First-principles data

Ti2P2O9 (P2_1/c), uniaxial strain ε = +1.6% along [010] by r²SCAN (remark: doubtful) -> hole mass (harmonic mean over directions) 7.393 m_e
ScInN2 (P3m1) by SevenNet-l3i5 (machine-learned potential) -> bulk modulus 100 GPa
Ga2Mn2Sc2C (C2/m) by DFT-LDA -> volume 13.8 Å³ per atom
V4Hf3N7 (C2/m) by MACE-MPA-0 (machine-learned potential) -> formation energy -1.35 eV per atom
Al5Zn2Ti (C2/m), -2% equibiaxial strain in (010) by r²SCAN -> density of states within about 0.2 eV of the Fermi level 0.318 states/eV per atom, energy relative to the unstrained cell 8.238 meV/atom, mean in-plane stress, positive in tension -4.265 GPa
Ta3Hf2As4 (Cm) by WC -> density of states within about 0.2 eV of the Fermi level 0.476 states/eV per atom
Pb5Se4Te (P6_3/mmc) by r²SCAN -> electron effective mass 0.23 electron masses
PbV3 (Cmcm) by optB88-vdW -> density of states within about 0.2 eV of the Fermi level 0.869 states/eV per atom